Formula & Symmetry & expt. & Theory & Remark & Result \\
\hline
P-3m1 Nd2O3(0001) on P63mc ZnO(0001)A & - & - & r2SCAN+rVV10 & - & work of separation (WoS) 2.13 J/m²; minimum atom–atom distance between film and substrate 2.00 Å; potential step due to the interface dipole 0.676 eV \\
Immm Nb$_{3}$B$_{4}$ (001)/Pnma TiSi (210) interface, fit 2 & - & - & r2SCAN+rVV10 & - & work of separation (WoS) 3.67 J/m²; minimum atom–atom distance between film and substrate 2.31 Å; Φ(film) − Φ(substrate) -0.557 eV \\
HfSSe on WTe2 & - & - & r2SCAN+rVV10 with HSE06 band edges & unreliable, as it has next to no gap; this method failed a lab check: barrier for holes & VBO (bottom layer − the top layer) 1.37 eV \\
P6$_{3}$mc ZnS (0001)A [4H polytype] contacted by P$\bar{3}$m1 Sb$_{2}$Te (0001) & - & - & r2SCAN+rVV10 with HSE06 band edges & this method failed a lab check: a barrier's change between two metals on one substrate & barrier height Φ$_{Bn}$ 1.42 eV; barrier height Φ$_{Bp}$ 2.02 eV \\
SrCa$_{2}$O$_{3}$ & P$\bar{3}$m1, #164 & - & r2SCAN & - & high-frequency dielectric constant ε$_{∞}$ (r2SCAN) 3.54 \\
R-3m KLaTe2(01-12) on I-42d CuGaS2(101) & - & - & r2SCAN+rVV10 & - & work of separation (WoS) 0.719 J/m²; minimum atom–atom distance between film and substrate 2.53 Å; potential step due to the interface dipole -0.161 eV \\
P6$_{3}$/mmc Ti$_{2}$AlC (0001)/F$\bar{4}$3m ZnS (110) interface & - & - & r2SCAN+rVV10 & - & minimum atom–atom distance between film and substrate 2.42 Å; potential step due to the interface dipole 0.697 eV \\
Fm$\bar{3}$m PrN (100)/Ia$\bar{3}$ Lu$_{2}$O$_{3}$ (100) interface & - & - & r2SCAN+rVV10 & - & work of separation (WoS) 1.30 J/m²; minimum atom–atom distance between film and substrate 2.20 Å; potential step due to the interface dipole 0.0395 eV \\
CaSi on InGaAs2(001) & - & - & r2SCAN & - & energy per unit interface area -0.656 J/m² \\
Cr(110) on ZrSiO4(100) (zircon structure) & - & - & r2SCAN+rVV10 & - & interface spacing 1.69 Å \\
F-43m ZnS(110) on I4mm BaSrTi2O6(100) [perovskite (110)] & - & - & r2SCAN+rVV10 with HSE06 band edges & - & VBO (film − the substrate) 2.10 eV; CBO (film − the substrate) 2.20 eV \\
La$_{2}$ZnO$_{4}$ & Pnma, #62 & - & r2SCAN & - & B$_{0}$ 94 GPa \\
ferroelectric SrBi$_{2}$Nb$_{2}$O$_{9}$ & - & band gap = 3.43 eV (orthorhombic) & r2SCAN & - & computed minimum direct band gap 2.82 eV \\
monolayer WS$_{2}$ stacked on monolayer GeSe & - & - & r2SCAN+rVV10 with HSE06 band edges & - & CBO (top layer − the bottom layer) -0.599 eV \\
Fm$\bar{3}$m Au (111)/I4/mcm Ta$_{2}$Ni (101) interface, fit 2 & - & - & r2SCAN+rVV10 & - & work of separation (WoS) 3.94 J/m²; minimum atom–atom distance between film and substrate 2.46 Å; Φ(film) − Φ(substrate) 0.952 eV \\
BiMn on a-SiO$_{2}$ & - & - & r2SCAN & a learned potential made the glass & metal gate effective work function 3.92 eV; work function Φ of the detached electrode 3.97 eV; work of separation W$_{sep}$ without relaxation 0.036 J/m² \\
Im$\bar{3}$m Na (111)/Pnma CoB (001) interface, fit 2 & - & - & r2SCAN+rVV10 & - & work of separation (WoS) 1.74 J/m²; minimum atom–atom distance between film and substrate 2.46 Å; Φ(film) − Φ(substrate) -2.24 eV \\
film of Pnma SrZrO$_{3}$ (001) on Fm$\bar{3}$m RbBr (110) & - & - & r2SCAN+rVV10 with HSE06 band edges & - & VBO (film − the substrate) 1.03 eV; CBO (film − the substrate) 0.970 eV \\
film of R$\bar{3}$m Sr$_{3}$V$_{2}$O$_{8}$ (0001) on Pmc2$_{1}$ AlInN$_{2}$ (010) [wurtzite (10-10)] & - & - & r2SCAN+rVV10 with HSE06 band edges & - & VBO (film − the substrate) -2.53 eV; CBO (film − the substrate) 0.186 eV \\
film of Pm$\bar{3}$m RbHgF$_{3}$ (110) on F$\bar{4}$3m GaSb (110) & - & - & r2SCAN+rVV10 with HSE06 band edges & - & VBO (film − the substrate) -1.72 eV; CBO (film − the substrate) -0.106 eV \\
film of Pnma CaH$_{2}$ (001) on Fd$\bar{3}$m Ge (111) & - & - & r2SCAN+rVV10 with HSE06 band edges & - & VBO (film − the substrate) -1.58 eV; CBO (film − the substrate) 1.88 eV \\
P4/nmm CaHCl (001) contacted by Fm$\bar{3}$m Cu (100) & - & - & r2SCAN+rVV10 with HSE06 band edges & this method failed a lab check: a barrier's change between two metals on one substrate & barrier height Φ$_{Bn}$ 1.49 eV; barrier height Φ$_{Bp}$ 3.44 eV \\
Fm$\bar{3}$m PtIn$_{2}$ (111)/Fd$\bar{3}$m Si (111) interface & - & - & r2SCAN+rVV10 & - & minimum atom–atom distance between film and substrate 2.43 Å; potential step due to the interface dipole -0.760 eV \\
Pnma GeS (001)/P$\bar{4}$m2 InGaAs$_{2}$ (100) [zincblende (110)] interface & - & - & r2SCAN+rVV10 & - & work of separation (WoS) 0.434 J/m²; minimum atom–atom distance between film and substrate 2.49 Å; potential step due to the interface dipole -0.0141 eV \\